Computed values

When one additional Br atom incorporated in an amorphous Ta2N matrix (mean across supercells) is calculated with r2SCAN (remark: not checked against measurements; a cell of the glass isn't fully settled; the settled glass's own saddles weren't calculated, which makes the barrier unsure; an unconverged hop may be higher; a learned potential made the glass), the zero-point correction to the activation energy of permeation from Br2 gas is 0.02 eV.